According to WC, a neutral Bi-on-La antisite (Bi_La) in monoclinic BiNiLaBaO₆ (Cm) (pure-element reservoirs, 40-atom supercell) (remark: doubtful: it includes the strain energy of another functional's geometry) has an energy of formation of 5.8 eV.